Computed values

Formula; System; Theory; Remark; Shortest Zr_ads–F_surf bond distance [Å]; Largest Zr-Cl bond length change, adsorbed minus free molecule [Å]
ZrCl4 on F-terminated Si(111), all top-layer Si dangling bonds capped by F; associative (non-dissociative) adsorption at 0.87 nm⁻²; r²SCAN+rVV10; "an idealized termination; at best metastable, as a reacted form is lower in r2SCAN+rVV10"; 2.86; 0.009